cubic Mo (molybdenum) [Im3̄m, no. 229], isolated [111] nanowire with a diameter of 1.18 nm, made, 19 atoms in one repeat length by RPBE on rescaled r2SCAN geometries (remark: this method missed its lab check on elements' work functions) -> work function 4.14 eV
SiBr₃N(CH₃)₂ on the Si-terminated (111) surface of C54-phase TiSi₂ by optB88-vdW//rev-vdW-DF2 (remark: the same calculation in rev-vdW-DF2 missed its lab check) -> adsorption energy (negative if bound) -0.86 eV, formation energy (against CH4(g), NH3(g), SiH4(g), HBr(g) and H2(g)) -1.94 eV
gas-phase electron-impact dissociative ionization MoOCl₃ + e⁻ → Cl⁺ + MoOCl₂ + 2e⁻ by CCSD(T)//ωB97X-D3(BJ) (remark: not checked against measurements; some of this molecule's thresholds have a large triples correction) -> thermochemical threshold energy at 0 K 16.18 eV
methylated amorphous SiO₂ with 2.8 Si-CH₃/nm² and 1.4 OH/nm² (model of SiOCH), tetrakis(dimethylamido)hafnium adsorbed on a full inhibitor layer of butylphosphonic acid (bound by BuPO3H2 + OH* → PC4H10O3* + H2O; 0.7 per nm²), surface cell area 1.45 nm² by transition-state theory on rev-vdW-DF2//r2SCAN+rVV10 (remark: not checked against measurements; one patch of a glass that a learned potential made; the slab may have a lower form; with estimated vibrations) -> log10 of the rate constant of molecular desorption in s⁻¹ (150 °C) 12.2
gaseous Zr(O)H2⁻, doublet, anion of: dihydridooxozirconium by ωB97X-D3(BJ) -> Hirshfeld charge on the Zr atom 0.09 e, Hirshfeld charge on the O atom -0.56 e, Hirshfeld charge on each H atom -0.27 e, Hirshfeld spin population on the Zr atom 0.98, Hirshfeld spin population on the O atom 0.00, Hirshfeld spin population on each H atom 0.01
the aqueous cleavage of the Si-O bond of Si(CH(CH3)2)(OH)2-OSiH3 (a cluster model of a low-k film or a silane's monolayer) by HF with H3O⁺, 3 further explicit waters, etchant at 1 mol/L, its parts already together, associative path by r2SCAN-D4/SMD//B3LYP-D4 (remark: this method missed its lab check) -> Gibbs energy of the reactant complex relative to the separated reactants (25 °C) 24.3 kJ/mol, Gibbs energy of the first transition state relative to the separated reactants (Si-F forms and 2 H transfers, 25 °C) 64.6 kJ/mol, Gibbs energy of the first intermediate relative to the separated reactants (adduct, 25 °C) 29.2 kJ/mol, Gibbs energy of the second transition state relative to the separated reactants (H transfer, 25 °C) 51.4 kJ/mol, Gibbs energy of the second intermediate relative to the separated reactants (adduct, 25 °C) 52.4 kJ/mol, Gibbs energy of the third transition state relative to the separated reactants (H transfer, 25 °C) 52.7 kJ/mol
C-adatom-covered hexagonal MoSi₂(101̄1) (Si-terminated), supercell area of 1.07 nm² by RPBE//rev-vdW-DF2 (remark: not checked against measurements; the surface itself rearranges) -> mean formation energy per adsorbate (3.7 per nm², against CH4(g) and H2(g)) 2.20 eV, mean formation energy per adsorbate (5.6 per nm², against CH4(g) and H2(g)) 2.23 eV, mean formation energy per adsorbate (7.5 per nm², against CH4(g) and H2(g)) 2.38 eV, mean formation energy per adsorbate (10.3 per nm², against CH4(g) and H2(g)) 2.57 eV, mean formation energy per adsorbate (11.2 per nm², against CH4(g) and H2(g)) 2.62 eV
Ca-Ti co-doped wurtzite GaN with 8.33% Ca and 8.33% Ti on the cation sites, film orientation (0001), +2% biaxial strain, Ga₄₀Ca₄Ti₄N₄₈ simulation cell, one quasi-random structure by r2SCAN (remark: the same calculation in r2SCAN+rVV10 missed its lab check) -> optical permittivity perpendicular to c 5.90, optical permittivity along c 6.03
hydroxylated α-Al2O3(0001), with 15.3 bridging OH per nm², gain peak (mostly the antisymmetric C-H stretch of CH3 bonded to Si) in the infrared difference spectrum (after less before, reacting groups only, field normal to the surface, 20 cm-1 line width) of the step O-H* + SiMe3Cl → O-SiMe3* + HCl, 1.4 nm² cell by r2SCAN+rVV10 (remark: not checked against measurements; the product may have lower forms) -> infrared intensity gained (per cell, as that of one line of the same height) 20 km/mol
hexagonal Si₃N₄ (silicon nitride) [P6₃/m, no. 176], β-Si₃N₄ structure, uniaxial tensile stress along [101̄0] by r2SCAN -> strain energy (at 15% tensile strain) 244.9 meV/atom, strain energy (at 17.5% tensile strain) 327.0 meV/atom, strain energy (at 20% tensile strain) 416.6 meV/atom, strain energy (at 21.2% tensile strain) 463.2 meV/atom, strain energy (at 21.6% tensile strain) 475.3 meV/atom, strain energy (at 21.9% tensile strain) 486.9 meV/atom
hydroxylated monoclinic HfO₂(1̄11) surface (2.3 terminal OH/nm², 2.3 bridging OH/nm²), C atom (bonded to 3 H and C; one of 4 alike) of intact adsorbed Si(OEt)4, adsorbed at an areal density of 0.76/nm² by r2SCAN+rVV10 -> bond length C-H 1.09 Å, bond length C-C 1.51 Å, height above the adsorbate-free surface's top heavy atom 1.8 Å
α-In₂Se₃-like monolayer Ga₂S₃, under +2% biaxial strain, relaxed from a polar initial structure, fourfold-coordinated metal at the bottom and sixfold-coordinated metal on top by HSE06 on r2SCAN+rVV10 geometries (remark: not checked against measurements) -> valence band maximum relative to the vacuum above (at 0.32 of the way from Γ to M) -7.620 eV, conduction band minimum relative to the vacuum above (at Γ) -5.049 eV
Ru(CH2CHCHCH2)(PhEt) adsorbed on Ru(10-15), PhEt: ethylbenzene by rev-vdW-DF2 (remark: this method missed its lab check) -> adsorption energy (negative if bound) -4.52 eV, formation energy (against Ru(s), CH4(g) and H2(g)) 8.57 eV
an isolated pair of neutral Sr atoms, lowest electronic state found, head-on collision, by centre-of-mass energy by scalar-relativistic Hartree-Fock (remark: not checked against measurements) -> distance of closest approach (at 1 eV) 3.222 Å, distance of closest approach (at 3 eV) 2.634 Å, distance of closest approach (at 10 eV) 2.022 Å, distance of closest approach (at 30 eV) 1.603 Å, distance of closest approach (at 100 eV) 1.216 Å, distance of closest approach (at 300 eV) 0.911 Å
gas-phase ion-pair formation e⁻ + AsH(NMe2) → As(NMe2)⁺ + H⁻ + e⁻ by ωB97M-V//ωB97X-D3(BJ) (remark: not checked against measurements) -> thermochemical threshold energy at 0 K 8.98 eV
Si (silicon), Auᵢ by r2SCAN with HSE06 band edges (remark: a lower state may be missing; spin-orbit coupling matters here, and is left out; less sure for a partly filled d or f shell; may be too deep; only probably shallow) -> transition level above valence band (+1/0) 1.11 eV, transition level below conduction band (+1/0) 0.03 eV